DFT results

Gd-Pt compound Gd$_{5}$Pt$_{3}$ in P6$_{3}$/mcm, hexagonal
functional: DFT-r2SCAN
formation energy: -0.98 eV per atom

Ni2RuSe4 in P-1
functional: DFT-r2SCAN
bare Drude plasma energy: 2.64 eV
smallest principal value of unscreened ħω_p: 2.31 eV
lowest plasmon excitation energy: 21.25 eV
α$_{s}$ (opaque sample): 47 %
visible transmittance T$_{vis}$ at a film thickness of 10 nm: 28 %
spectral width of the hyperbolic regime: 0.00 eV

Ag4ZnIn7 in P-3m1
functional: DFT-r2SCAN
average QTAIM charge of Ag: -0.25 e
average QTAIM charge of Zn: -0.04 e
average QTAIM charge of In: 0.15 e

silver tin fluoride Ag$_{2}$SnF$_{6}$ in P4$_{2}$/mnm, tetragonal
functional: DFT-r2SCAN
pressure derivative of the band gap: -71.3 meV/GPa
calculated band-gap deformation potential dE_g/d ln V: 3.52 eV
calculated direct band gap deformation potential ∂E$_{g}$,dir/∂ln V: 3.86 eV
bulk modulus of elasticity: 49.3 GPa